Simulation summary

Within OFR2, the (100) surface of Ta₂Co₂Al (#127) (10.2 Å thin film) is found to have a density of states within about 0.2 eV of the Fermi level of 0.778 states/eV per atom.

Within DFT-PBEsol, the (001) surface of PtNiZn₃ (#15) (6.4 Å thin film) is found to have a density of states within about 0.2 eV of the Fermi level of 0.490 states/eV per atom.

The (11-20) surface of BaRh₂Sb (#166) (4.5 Å thin film) was studied in DFT-HSE06, where its density of states within about 0.2 eV of the Fermi level equals 0.637 states/eV per atom.

Within HSE03, the (001) surface of Ni₂Al₅ (#15) (13.2 Å thin film) is found to have a density of states within about 0.2 eV of the Fermi level of 0.340 states/eV per atom.

The (10-10) surface of IrNi (#166) (6.1 Å thin film) was studied in DFT-r2SCAN, where its density of states within about 0.2 eV of the Fermi level equals 1.506 states/eV per atom.

Within TM, a film, in (001) orientation, of Au₃Ag₄ (with a thickness of about 12 Å) (remark: doubtful) is found to have a density of states within about 0.2 eV of the Fermi level of 0.251 states/eV per atom.

SmAgPb (P63mc) was studied in DFT-PBEsol (remark: doubtful), where its density of states within about 0.2 eV of the Fermi level equals 3.396 states/eV per atom.

Within r²SCAN+rVV10, Rh₄Ni₅ (#139) is found to have a density of states within about 0.2 eV of the Fermi level of 0.935 states/eV per atom, a spin polarisation near the Fermi level of -28.01 % and a largest spin moment on one atom of 0.914 μB.